{"compound": "aqueous [Cu(NH3)(OH)]", "system": "linear, singlet", "method": "B3LYP-D4/C-PCM with no outer waters", "highest ν_harm [cm^-1]": 3798}
{"compound": "aqueous [WO(OH)4(H2O)]⁻", "system": "distorted octahedral, doublet", "method": "B3LYP-D4/C-PCM with no outer waters", "highest ν_harm [cm^-1]": 3839}
{"compound": "[Cu(OH)3(H2O)]− in water", "system": "square planar, doublet", "method": "B3LYP-D4/C-PCM with no outer waters", "highest ν_harm [cm^-1]": 3833}
{"compound": "water-solvated C6H13NO4", "system": "singlet, protonated at alcohol O ×2 and amine N; ligand, in any protonation state: bicinate", "method": "B3LYP-D4/C-PCM with no outer waters", "highest ν_harm [cm^-1]": 3802}
{"compound": "[Zn(NH3)5]²⁺ dissolved in water", "system": "trigonal bipyramidal, singlet", "method": "B3LYP-D4/C-PCM with no outer waters", "highest ν_harm [cm^-1]": 3568}
{"compound": "[NbOCl(OH)2(H2O)2] species in an aqueous medium", "system": "distorted octahedral, singlet", "method": "B3LYP-D4/C-PCM with no outer waters", "highest ν_harm [cm^-1]": 3831}
{"compound": "[Sn(NH2OH)(H2O)5]²⁺ dissolved in water", "system": "distorted pentagonal pyramidal, singlet, ligand bound by 1 O on N, protonated at amine N; ligand, in any protonation state: hydroxylamine", "method": "B3LYP-D4/C-PCM with no outer waters", "highest ν_harm [cm^-1]": 3841}
{"compound": "[Ag(HSO4)(H2O)3] species in an aqueous medium", "system": "roughly tetrahedral, singlet, ligand bound by 1 sulfuryl O, protonated at sulfuryl O; ligand, in any protonation state: sulfate", "method": "B3LYP-D4/C-PCM with no outer waters", "highest ν_harm [cm^-1]": 3829}
{"compound": "[As(HPO4)(OH)2]− in water", "system": "trigonal pyramidal, singlet, ligand bound by 1 phosphoryl O, protonated at phosphoryl O; ligand, in any protonation state: phosphate", "method": "B3LYP-D4/C-PCM with no outer waters", "highest ν_harm [cm^-1]": 3746}
{"compound": "[Si(C4H3O5)(OH)3]²⁻ anion in water", "system": "tetrahedral, singlet, ligand bound by 1 alcohol O; ligand, in any protonation state: L-malate", "method": "B3LYP-D4/C-PCM with no outer waters", "highest ν_harm [cm^-1]": 3823}
{"compound": "[Ru(C2H4N4)(OH)(H2O)4]²⁺ dissolved in water", "system": "octahedral, doublet, ligand bound by 1 ring N, protonated at ring N; ligand, in any protonation state: 3-amino-1,2,4-triazole", "method": "B3LYP-D4/C-PCM with no outer waters", "highest ν_harm [cm^-1]": 3801}
{"compound": "[MoF2(OH)3(H2O)]− in water", "system": "distorted octahedral, triplet", "method": "B3LYP-D4/C-PCM with no outer waters", "highest ν_harm [cm^-1]": 3830}